DFT results

Formula  System  Theory  Remark  Initial-state In 1s binding-energy shift (relative to its element's mean in the defect-free film) [eV]  Initial-state In 1s binding-energy shift (relative to the same atom without the defect) [eV]
amorphous phase of InGaZnO₄ (270 K/ps quench)  In atom (bonded to 6 O; 3.81 Å from the defect) at an O vacancy holding two H (charge +2; as one H on metal and a hydroxyl; the missing O was bonded to 2 Ga and 1 Zn; nearest metals Ga at 1.8 Å, Zn at 1.9 Å, Ga at 2.4 Å, In at 2.8 Å and Zn at 3.6 Å)  r2SCAN meta-GGA  not checked against measurements; a learned potential made the glass; includes a lasting rearrangement of the glass; without the cell's charged background, about 0.2 eV higher per unit of positive charge; with the core hole its sign may differ  0.02  0.06